Calculated properties

the gas-phase dissociative electron attachment e⁻ + MoF2Cl4 → MoFCl4 + F⁻ by r2SCAN-D4//ωB97X-D3(BJ) (remark: not checked against measurements) => thermochemical threshold at 0 K 0.06 eV
gas-phase electron-impact dissociative ionization CClI2 + e⁻ → Cl⁺ + CI2 + 2e⁻ by B2GP-PLYP-D3(BJ)//ωB97X-D3(BJ) (remark: not checked against measurements) => thermochemical threshold at 0 K 16.00 eV
the gas-phase dissociative electron attachment e⁻ + FeCp2 → FeCp + Cp⁻ by PBE0-D3(BJ)//ωB97X-D3(BJ) (remark: not checked against measurements; a ground state's spin is unsure) => thermochemical threshold at 0 K 2.13 eV
the gas-phase dissociative ionization e⁻ + iPrOH → iPr + OH⁺ + 2 e⁻, parent molecule: isopropanol by CCSD(T)//ωB97X-D3(BJ) => thermochemical threshold at 0 K 16.95 eV
gas-phase dissociative electron attachment e⁻ + α-terpinene → C7H9 (SMILES CC1=CC=[C]CC1) + iPr⁻, parent molecule: 1-isopropyl-4-methyl-1,3-cyclohexadiene by CCSD(T)//ωB97X-D3(BJ) (remark: not checked against measurements) => thermochemical threshold at 0 K 4.51 eV
gas-phase DEA reaction MoF4Cl + e⁻ → MoF3Cl⁻ + F by ωB97M-V//ωB97X-D3(BJ) (remark: not checked against measurements) => thermochemical threshold at 0 K 1.28 eV
gas-phase dissociative ionization e⁻ + AsH2(NMe2) → AsH2⁺ + NMe2 + 2 e⁻ by r2SCAN-D4//ωB97X-D3(BJ) (remark: not checked against measurements) => thermochemical threshold at 0 K 11.69 eV
gas-phase dissociative electron attachment e⁻ + ZnEt2(NHMe2) → ZnEt(NHMe2) + C2H5⁻ by B2GP-PLYP-D3(BJ)//ωB97X-D3(BJ) (remark: not checked against measurements) => thermochemical threshold at 0 K 3.19 eV